{"formula": "Al2 O8 Pb1 Si2", "sg": "P-3", "xc": "r2SCAN", "density [g/cm³]": 4.11, "energy above competing phases [meV/atom]": -7, "cohesive energy [eV/atom]": 6.13, "observed": "Al2 O8 Pb1 Si2 (triclinic lead feldspar): density 4.093 g/cm³"}